Within ωB97M-V/SMD//B3LYP-D4, the second transition state in the aqueous cleavage of the Si-O bond of Si(OH)3-OSi(CH3)3 (a cluster model of a silylated oxide or low-k film) by H3PO4 (3 further explicit waters, etchant at 1 mol/L, associative path; at this point: H transfer) is found to have a Si-O Wiberg bond order (bond to the leaving group) of 0.71, an intrinsic atomic orbital charge on the central Si of 1.88 e and an intrinsic atomic orbital charge on the leaving O of -1.01 e.
Within DFT (r2SCAN), a Ti$_{Si}$ center in NbSi$_2$ [P6$_2$22, No. 180] (element-rich limits at μ$_i$ = μ$_i$(pure element) or where a vacancy formation energy reaches zero, other compounds neglected) (remark: not checked against measurements) is found to have a solution energy (Nb-rich, Ti from bulk Ti) of 0.14 eV and a solution energy (Si-rich, Ti from bulk Ti) of 0.94 eV.
A Br atom (bonded to Hf of the surface; accepting 3 H bonds from O) of reacted HBr (split into Br (on Hf) and H (on O)) on hydroxylated monoclinic HfO2(001), with 7.6 bridging OH per nm² (coverage 0.95 per nm²) was studied in HSE06 ΔSCF on r²SCAN+rVV10 geometries (remark: not checked against measurements; other products may be lower), where its core-level Br 3d5/2 binding-energy shift (relative to Br bonded to H in gaseous HBr) equals -3.84 eV.
Within r²SCAN on r²SCAN+rVV10 geometries, a Cl atom (bonded to Nb; accepting an H bond from O; one of 5 alike) of intact adsorbed NbCl5 on hydroxylated (0001) surface of α-Al$_2$O$_3$ with a bridging OH density of 15.3 nm⁻² (adsorbed at a surface density of 0.73 × 10¹⁴ per cm²) (remark: a bond of the surface opens) is found to have a Bader charge of Cl (ground state) of -0.55 e, a Bader charge of Cl (with the core hole, counting its charge) of 0.06 e, an adsorbate's gain of Bader electrons with the core hole (which overstates the charge transfer) of 0.15 and a range of the initial-state Cl 2p3/2 shifts over the like atoms (highest less lowest) of 0.30 eV.
Within r²SCAN+rVV10, the etch step (*Ge)2(*GeH)GeH + F2(g) → (*Ge)(*GeH)GeHF + *GeF (F2 breaking the Ge-Ge back bond) on Ge(100)-(2×1), with one H on each dimer atom (1.28 nm² cell) is found to have a change in the cell's outward dipole (after the step, with any gaseous product gone, from the surface before the step) of -0.24 e Å.
Within transition-state theory with Eckart tunneling on r²SCAN-D4//ωB97X-D3(BJ), the reaction of PtF$_5$I with HI to form PtF$_4$I$_2$ and HF in the gas phase (remark: the same calculation in ωB97M-V missed its lab check on rates; in ωB97M-V at 300 °C it's limited by collisions, so only an upper bound; a lower saddle may exist; one step's saddle wasn't found in DFT; overstated, as the saddle lies below the reactants; strong spin-orbit coupling is left out) is found to have a log10 of the rate constant in cm³ molecule⁻¹ s⁻¹ (100 °C, high-pressure limit) of -9.7, a log10 of the rate constant in cm³ molecule⁻¹ s⁻¹ (200 °C, high-pressure limit) of -9.6, a log10 of the rate constant in cm³ molecule⁻¹ s⁻¹ (300 °C, high-pressure limit) of -9.6 and a log10 of the rate constant in cm³ molecule⁻¹ s⁻¹ (400 °C, high-pressure limit) of -9.5.
Within PBEsol on rescaled r²SCAN geometries, P at a vacancy trap on the Ti sublattice of TiN [Fm$\bar{3}$m, No. 225] (P neighboring 3 N, incl. Ti vacancy formation, μ_P from P2(g), μ_Ti from pure Ti) (remark: not checked against measurements) is found to have a solution energy (without zero-point energy) of 4.64 eV and a solution energy (with zero-point energy from r2SCAN) of 4.69 eV.
one Zr atom on a substrate-free 1T-PtS$_2$ single layer with an isolated S vacancy in the upper atomic plane of S was studied in RPBE on r²SCAN+rVV10 geometries (remark: not checked against measurements; assumes that the spin changes freely; at its deepest site the atom has taken the place of one Pt, which it pushed off; a lower state that displaces an atom of the sheet isn't counted), where its barrier to pass through the sheet from its deepest site equals 3.29 eV.
Within r²SCAN+rVV10, the band of the Si-C stretch of CH3 bonded to Si (one mode per cell) at the reacting site after the step SiHMe3 → SiMe3* + H* on bare Mo(110) (1.1 nm² cell) (remark: the product may have lower forms) is found to have a mean length of the stretching bonds of 1.892 Å and a Cartesian force constant between the bond's two atoms (along the bond) of 12.1 eV/Å².
A freestanding (110) thin film (t = 2.94 nm) of MoSi$_2$ [I4/mmm, No. 139] (slab of 13 atomic layers, ordered H adlayer (5.6 atoms/nm²) on the top surface, 300 K, transport along [1$\bar{1}$$\bar{1}$], projected onto atomic spheres) was studied in DFT (r2SCAN), where its share of the ballistic conductance (on the adsorbed H) equals 0.2 %, its share of the ballistic conductance (layer 1 from the top, Mo/Si) equals 26.1 %, its share of the ballistic conductance (layer 2 from the top, Mo/Si) equals 3.1 %, its share of the ballistic conductance (layer 3 from the top, Mo/Si) equals 3.6 %, its share of the ballistic conductance (layer 4 from the top, Mo/Si) equals 4.2 % and its share of the ballistic conductance (layer 5 from the top, Mo/Si) equals 4.3 %.
The band of the umbrella of CH3 bonded to Si (3 modes per cell) at the reacting site before the step O-SiMe3* + MoO2Cl2 → O-MoO2Cl* + SiMe3Cl (earlier: SiMe3(NMe2) binds at O-H and loses NMe2 as HNMe2) on α-cristobalite SiO$_2$(101) slab bearing 4.9 single silanols (≡Si-OH) per square nanometer of surface (cell covering 1.6 square nanometres) was studied in rev-vdW-DF2 (remark: not checked against measurements), where its infrared intensity (per cell, field normal to the surface) equals 17 km/mol.
an H at an O vacancy site in amorphous In Sc oxide with In and Sc in the atomic ratio 5:1 (site-averaged value) was studied in DFT (r2SCAN) (remark: a learned potential made the glass; not checked against measurements; in r2SCAN it would probably ionise first at some sites), where its lowest single-hop barrier (charge +1, from H on metal to a hydroxyl) equals 1.47 eV.
Li on Zn's site in Zn4SeS3 [P-43m] (an ordered alloy, with the pure elements as reservoirs) was studied in r²SCAN with HSE06 band edges (remark: not checked against measurements), where its formation energy with Fermi level in mid gap equals -0.44 eV and its most stable charge with Fermi level in mid gap equals -1 e.
An O atom (bonded to 2 Ga and 1 Zn; to 2 Ga and 2 Zn without the defect; 3.58 Å from the defect) at interstitial H (charge -1; as a hydroxyl; nearest metals Zn at 2.4 Å, Zn at 2.5 Å, Ga at 2.6 Å, Zn at 2.7 Å and Ga at 2.9 Å) in amorphous gallium zinc oxide with an atomic Ga:Zn ratio of 1:1 was studied in DFT (r2SCAN) (remark: such values missed their lab check; a learned potential made the glass; metals trap two of the electrons), where its quadrupole coupling C_Q of ¹⁷O equals 4.00 MHz and its field-gradient asymmetry η equals 0.70.
Within r²SCAN+rVV10, initially bare α-MoO3(010), after adsorbing 0.8 HCl per nm² (1.29 nm² cell) (remark: from a provisional projection; the slab may be too thin) is found to have a mean H-Cl ICOHP (added H bonded to 1 Cl) of -7.90 eV and a mean H-Cl bond order ICOBI (added H bonded to 1 Cl) of 0.90.
Within r²SCAN+rVV10, Zr on S's site in free-standing monolayer 2H-WS2 (remark: a lower bound, as the guest's own compounds aren't counted; not checked against measurements) is found to have a formation energy when neutral (W-rich, with Zr from hcp Zr) of 1.49 eV and a formation energy when neutral (S-rich, with Zr from hcp Zr) of 2.77 eV.
the reaction Ni(Me-amd)* + H* → Ni* + HMe-amd* on Al-terminated NiAl(100) (HMe-amd: N,N'-dimethylacetamidine, Me-amd: N,N'-dimethylacetamidinate) was studied in RPBE//rev-vdW-DF2 (remark: this method puts whole depositions too far uphill), where its reaction energy (each species adsorbed separately) equals -0.10 eV.
Within r²SCAN on HSE06 geometries, Mn on Zr's site in monoclinic ZrO2 [P21/c] (charge -2, spin 5/2, about C1 symmetry) is found to have a net spin on all the Mn atoms of 4.61 electrons, a net spin on all the O atoms of 0.32 electrons and a net spin on all the Zr atoms of 0.07 electrons.
A C$_{P}$ center in GaAl$_3$P$_4$ [P$\bar{4}$3m, No. 215] (atomically ordered alloy, each species in equilibrium with its pure elemental phase) was studied in hybrid DFT (HSE06) (remark: not checked against measurements), where its formation energy with Fermi level in mid gap equals 2.37 eV, its most stable charge with Fermi level in mid gap equals -1 e and its formation energy with Fermi level at valence band top (charge -1) equals 3.52 eV.
iridium (100) surface, bare before adsorption, with 27.2 × 10¹⁴ O atoms/cm² adsorbed (simulation cell with a 1.18 nm² cross-section parallel to the surface) was studied in r²SCAN+rVV10 (remark: a rebuilt layer, which a real surface needn't reach; from a provisional projection), where its mean ICOHP of the intact back bonds to Ir before the modification (lifted surface Ir bonded to 4 O of the added atoms) equals -1.69 eV and its mean ICOHP of the intact back bonds to Ir after the modification (lifted surface Ir bonded to 4 O of the added atoms) equals -1.57 eV.
The reaction Zr(NMe2)3* + F* → Zr vacancy + ZrF(NMe2)3(g) at a top Zr atom (originally bonded to 6 F; already out on the surface, 6.4 Å from its lattice site) on surface-fluorinated monoclinic ZrO$_2$($\bar{1}$11) (F coverage: 18.0 atoms/nm²) (rebuilt surface, 1.33 nm² simulation cell) was studied in rev-vdW-DF2//r²SCAN+rVV10 (remark: not checked against measurements; the last uptake includes an O atom's return to its site; the surface has many rebuilt forms, and lower ones may exist; the surface is metastable, as it has a lower form), where its desorption energy of the etch product equals 2.39 eV.
Within hybrid DFT (HSE06), a C vacancy near the interface of SiO2 on the polar faces of 4H-SiC (model 3) (1.2 Å into the 4H-SiC from interface 1, the Si face, (0001), of 4H-SiC against SiO2, at a site bonded to 4 Si) (remark: one site in one model; not converged with the cell's size; this method missed its lab check; includes rebonding) is found to have a vertical level above valence band of 4H-SiC (charge -1 to -2) of 3.61 eV, a relaxation energy after the vertical transition (charge -1 to -2) of 0.74 eV, a vertical level above valence band of 4H-SiC (charge -2 to -1) of 2.04 eV, a relaxation energy after the vertical transition (charge -2 to -1) of 0.84 eV and a mass-weighted displacement ΔQ between the charge states (-1/-2) of 3.4 amu^½ Å.
Within LC-ωPBE-D3(BJ)/SMD//B3LYP-D4, Si–Si bond scission in SiH$_3$-SiH$_3$ (Si cluster model) by aqueous OH⁻ (cluster-continuum, 1 added explicit waters, etchant at 1 M, addition–elimination via an adduct) (remark: this method missed its lab check; the change with temperature is unreliable; with so few waters the barrier may be far off) is found to have a log10 of the Eyring rate per bond in s⁻¹ (80 °C, 1 mol/L of etchant) of 5.8.
Within optB88-vdW//rev-vdW-DF2, Al(N(CH3)2)3 adsorbed on Al/Sc-terminated Al3Sc(111) precovered with 3.4 N(CH3)2 per nm² (2.03 nm² of surface per periodic cell) (remark: the same calculation in rev-vdW-DF2 missed its lab check on clean surfaces; it binds differently on the clean surface) is found to have a change in adsorption energy from the clean surface (positive if weaker) of 1.32 eV.